Calculations on a polar o-phase (Pca21) Hf0.5Zr0.5O2 (111) layer between two grounded Ir (111) contacts (6 cation planes thick, ordered alloy, fcc Ir strained to fit the film, abrupt single-domain model, polarization counted from cubic fluorite, with 1 O added for each outermost cation at its top interface, at the bottom electrode) with RPBE on r²SCAN+rVV10 geometries (remark: the same calculation in r2SCAN+rVV10 missed its lab check; includes any change in the interface's bonding) yield an electron barrier with polarization pointing away from the electrode minus that with it pointing toward the electrode of -0.12 eV. Calculations on a polar o-phase (Pca21) Hf0.5Zr0.5O2(001) capacitor with VO2-terminated SrVO3(001) top and bottom electrodes shorted together (8 cation planes thick, ordered alloy, cubic perovskite SrVO3 strained to fit the film, abrupt single-domain model, polarization counted from cubic fluorite) with RPBE on r²SCAN+rVV10 geometries (remark: the same calculation in r2SCAN+rVV10 missed its lab check; the electrode is strained by up to 6.8%; an electrode reconstructed; sensitive to spin; includes any change in the interface's bonding) yield an electron barrier with polarization pointing away from the electrode minus that with it pointing toward the electrode of -0.36 eV. With PBEsol on r²SCAN+rVV10 geometries, we obtain for a shorted capacitor of polar (Pca21) Hf0.5Zr0.5O2 (001) on Ti-ended TiN(111) and under Ir(111) (8 cation planes thick, ordered alloy, rock-salt TiN and fcc Ir strained to fit the film, abrupt single-domain model, polarization counted from cubic fluorite, at the top electrode) (remark: the same calculation in r2SCAN+rVV10 missed its lab check; the top electrode is strained by up to 6.9%; includes any change in the interface's bonding) an electron barrier with polarization pointing away from the electrode minus that with it pointing toward the electrode of -0.81 eV. With PBEsol with a finer k-mesh on r²SCAN+rVV10 geometries, we obtain for (0001)-oriented wurtzite Al0.67Sc0.33N between shorted (111)-oriented platinum electrodes (8 cation planes thick, ordered alloy with zigzag chains of the rarer cation, fcc Pt strained to fit the film, abrupt single-domain model, with 1 N removed and 1 O added for each outermost cation at its top interface, at the bottom electrode) (remark: the same calculation in r2SCAN+rVV10 missed its lab check; a band edge is near the Fermi level in r2SCAN+rVV10, so carriers may spill into the film; includes any change in the interface's bonding) an electron barrier with polarization pointing away from the electrode minus that with it pointing toward the electrode of -0.58 eV. Calculations on a shorted capacitor of polar (Pca21) Hf0.5Zr0.5O2 (111) between Pt(111) electrodes (6 cation planes thick, ordered alloy, fcc Pt strained to fit the film, abrupt single-domain model, polarization counted from cubic fluorite, with 1/2 N added for each outermost cation at its top interface, at the bottom electrode) with LDA on r²SCAN+rVV10 geometries (remark: the same calculation in r2SCAN+rVV10 missed its lab check; an electrode reconstructed; includes any change in the interface's bonding) yield an electron barrier with polarization pointing away from the electrode minus that with it pointing toward the electrode of -0.02 eV. With RPBE on r²SCAN+rVV10 geometries, we obtain for a shorted capacitor of polar (Pca21) Hf0.5Zr0.5O2 (001) between Ta-ended TaN(111) electrodes (8 cation planes thick, ordered alloy, rock-salt TaN strained to fit the film, abrupt single-domain model, polarization counted from cubic fluorite) (remark: the same calculation in r2SCAN+rVV10 missed its lab check; an electrode reconstructed; includes any change in the interface's bonding) an electron barrier with polarization pointing away from the electrode minus that with it pointing toward the electrode of -0.79 eV. With TASK on r²SCAN+rVV10 geometries, we obtain for a shorted capacitor of polar (Pca21) HfO2 (111) between Ru(0001) electrodes (6 cation planes thick, hcp Ru strained to fit the film, abrupt single-domain model, polarization counted from cubic fluorite, with 1/2 O removed and 1/2 F added for each outermost cation at its top interface, at the bottom electrode) (remark: the same calculation in r2SCAN+rVV10 missed its lab check; includes any change in the interface's bonding) an electron barrier with polarization pointing away from the electrode minus that with it pointing toward the electrode of -0.29 eV. With r²SCAN+rVV10, we obtain for a shorted capacitor of wurtzite Al0.67Sc0.33N (0001) on Pt(111) and under Zr-ended ZrN(111) (8 cation planes thick, ordered alloy with zigzag chains of the rarer cation, fcc Pt and rock-salt ZrN strained to fit the film, abrupt single-domain model, at the top electrode) (remark: this method missed its lab check; includes any change in the interface's bonding) an electron barrier with polarization pointing away from the electrode minus that with it pointing toward the electrode of 0.59 eV and an effective charge-screening length l_eff of 0.025 Å. With PBEsol on r²SCAN+rVV10 geometries, we obtain for tetragonal (P4mm) PbZr0.5Ti0.5O3(001) sandwiched between short-circuited Pd(001) electrodes (film thickness 17 cation planes ending in (Zr,Ti)O2, alloy treated as ordered, fcc Pd matched to the film, single-domain model with abrupt interfaces) (remark: the same calculation in r2SCAN+rVV10 missed its lab check; sensitive to spin; includes any change in the interface's bonding) an electron barrier with polarization pointing away from the electrode minus that with it pointing toward the electrode of 1.08 eV. Calculations on a short-circuited W(110)/ZrO2(001)/W(110) capacitor with a polar Pca2_1 film (8 cation planes thick, bcc W strained to fit the film, abrupt single-domain model, polarization counted from cubic fluorite, with 1/2 O added and 1/2 H added for each outermost cation at its top interface, at the top electrode) with PBEsol with a finer k-mesh on r²SCAN+rVV10 geometries (remark: the same calculation in r2SCAN+rVV10 missed its lab check; includes any change in the interface's bonding) yield an electron barrier with polarization pointing away from the electrode minus that with it pointing toward the electrode of 0.06 eV. Calculations on a short-circuited V(111)/Hf0.5Zr0.5O2(001)/V(111) capacitor with a polar Pca2_1 film (8 cation monolayers, no alloy disorder, single-domain state, abrupt contacts to bcc V strained onto the film, P defined relative to centrosymmetric cubic fluorite) with spin-polarized r²SCAN+rVV10 on geometries relaxed without spin (remark: the same calculation in r2SCAN+rVV10 missed its lab check; an electrode reconstructed; includes any change in the interface's bonding) yield an electron barrier with polarization pointing away from the electrode minus that with it pointing toward the electrode of -0.23 eV. Calculations on a shorted capacitor of polar (Pca21) Hf0.5Zr0.5O2 (001) between Si-ended CoSi2(001) electrodes (8 cation planes thick, ordered alloy, fluorite-type CoSi2 strained to fit the film, abrupt single-domain model, polarization counted from cubic fluorite, with 1/2 O removed for each outermost cation at its top interface, at the top electrode) with RPBE on r²SCAN+rVV10 geometries (remark: the same calculation in r2SCAN+rVV10 missed its lab check; the electrode is strained by up to 5.1%; includes any change in the interface's bonding) yield an electron barrier with polarization pointing away from the electrode minus that with it pointing toward the electrode of 0.42 eV.